Simulation summary

With AM05, we obtain for Hf₃Mn₂Pd (P4/mmm) (remark: doubtful: it includes the strain energy of another functional's geometry) a formation energy of -0.36 eV per atom.
With GGA-PBEsol, we obtain for Cd substituting for Zr in ZrSiO4 (I41/amd) (1 in 6) (remark: doubtful: the moment doesn't fit the electron count, so bands are partly filled on this k-mesh) a net spin moment of the cell of 1.178 μB and a largest spin moment on one atom of 0.085 μB.
With HSE, we obtain for the neutral Nd vacancy in hexagonal NdH₃O₃ (28-atom cell) a net spin moment of the cell of 6 μB and a largest spin moment on one atom of 2.234 μB.
Calculations on the (11-20) face of Hf₂CBi (P6₃/mmc) (3.4 Å film) with HSE yield a calculated band gap of 0.00 eV.
Calculations on Sr3V2O8 (R-3m) with DFT-LDA (remark: doubtful: it includes the strain energy of another functional's geometry) yield a formation energy of -3.29 eV per atom.
Calculations on Ba₄SnP (P4/mmm) with r²SCAN+SOC (remark: doubtful: it includes the strain energy of another functional's geometry) yield a formation energy of -0.86 eV per atom.
With MACE-MPA-0 (machine-learned potential), we obtain for NbAs2 (C2/m) a formation energy of -0.55 eV per atom.
With HSE, we obtain for Te substituting for Bi in Ba5Bi2O2 (C2/m) (1 in 8) a calculated widest gap near the Fermi level of 1.313 eV and a calculated gap between filled and empty levels of 0.000 eV.
With r²SCAN, we obtain for the (001) face of Au₅In₂ (C2/c) (3.8 Å film) (remark: doubtful: it includes the strain energy of another functional's geometry) a surface energy of 0.68 J/m².
Calculations on Ga substituting for Ti in AlB2-type TiB2 (P6/mmm) (1 in 8) with GGA-PBEsol yield a substitution energy of 5.63 eV.
With MACE-MPA-0 (machine-learned potential), we obtain for the (100) face of MgNiIn (Pnma) (12.8 Å film) a surface energy of 0.92 J/m².
With mBEEF, we obtain for the (100) face of Sr₂TeH₂ (I4/mmm) (6.2 Å film) (remark: doubtful: it includes the strain energy of another functional's geometry) a surface energy of 0.96 J/m².
Calculations on the neutral As vacancy (site 1 of 3) in In₄AlN₂As₃ (P1) (30-atom cell) with r²SCAN yield a mean outward shift of the defect site's first shell of neighbours of -0.231 Å and a largest shift of a host atom of 0.396 Å.
With r²SCAN, we obtain for the (100) face of Rh₃NiB₂ (C2/m) (5.5 Å film) a density of states within about 0.2 eV of the Fermi level of 1.151 states/eV per atom.
Calculations on the (010) face of CdGePAs (Cc) (16.5 Å film) with r²SCAN yield an electron affinity of 4.42 eV.
With HSE, we obtain for Al₂Se₂S (P1) a hole mass (harmonic mean over directions) of 0.972 m_e and an energy of mixing from Al2S3 and Al2Se3 in the Imm2 structure of 4.805 meV/atom.
With GGA-PBEsol, we obtain for the (100) face of Pt₂ZnGa₂ (P4/mbm) (6.9 Å film) a density of states within about 0.2 eV of the Fermi level of 0.301 states/eV per atom.
With TM, we obtain for a neutral Ag-on-Mg antisite (site 2 of 3) in Mg5LaAg4 (P4/mmm) (40-atom cell) a density of states within about 0.4 eV of the Fermi level of 0.440 states/eV per atom.
With HSE, we obtain for the (001) surface of Pd8AuSn2 (Immm) (6.0 Å film) a density of states within about 0.2 eV of the Fermi level of 0.408 states/eV per atom.
Calculations on a Cu dopant on an Au site in Nb₃Au (P4/mmm) (1 in 8) with MACE-MPA-0 (machine-learned potential) yield a substitution energy of 0.62 eV.
With r²SCAN, we obtain for the (11-20) face of PdAuSnBi (P3m1) (8.6 Å film) a mean distance to the nearest neighbour of 2.740 Å, a distance between the film's outermost nuclei of 6.685 Å and a shortest distance between two atoms of 2.658 Å.
With GGA-PBEsol, we obtain for an Al dopant on a Mg site in Mg₂TiIn₃S₈ (R-3m) (1 in 4) a substitution energy of 1.05 eV.
Calculations on Ir substituting for Pb (site 1 of 2) in Pb3O4 (Pbam) (1 in 12) with GGA-PBEsol yield a net spin moment of the cell of 1 μB and a largest spin moment on one atom of 0.459 μB.
Calculations on the (10-10) face of SrNiSi₂ (R-3m) (5.6 Å film) with r²SCAN yield a mean distance to the nearest neighbour of 2.467 Å, a distance between the film's outermost nuclei of 4.612 Å and a shortest distance between two atoms of 2.183 Å.